DFT results

## Ag₂GeTe₄Zn [I4̄], +3.6% shear deformation between [100] and [001]
PBE0 results
calculated direct band gap: 1.407 eV

## Mg2Ga2PN [Imma]
PET-OMAD-S (machine-learned potential) results
remark: doubtful: the cell and its end members may not have kept one structure
ΔE_mix vs. P4/nmm MgGaN and P4/nmm MgGaP: 123.0 meV per atom

## MgNi₂Zr [Amm2]
HSE06 results
remark: doubtful: it includes the strain energy of another functional's geometry
formation energy from the elements: -0.24 eV/atom

## CaRhSi₃ [I4mm]
r2SCAN results
bulk resistivity at room temperature: 34.1 μΩ-cm

## CoLa₃Sn [Pm3̄m], biaxially strained by +1.6% in the (111) plane, cell otherwise fixed
SevenNet-l3i5 (machine-learned potential) results
strain energy Es: 4.800 meV per atom
average in-plane stress (tensile positive): 1.497 GPa

## Al₂MgSrZn₂ [P3̄m1]
MACE-MPA-0 (machine-learned potential) results
arithmetic mean of the Voigt and Reuss shear moduli: 28.63 GPa
VRH Young's modulus: 72.01 GPa
single-crystal elastic constant C11: 103.4 GPa
single-crystal elastic constant C12: 33.90 GPa
single-crystal elastic constant C13: 25.88 GPa
single-crystal elastic constant C33: 74.60 GPa

## GeLi₂S₄Sn [Cm]
PBEsol results
mean atomic volume: 20.4 Å³ per atom

## GeOSc₂ [P6₃/mmc]
HSE06 results
lowest optical-branch frequency at the BZ center (negative for an imaginary mode): 83.63 1/cm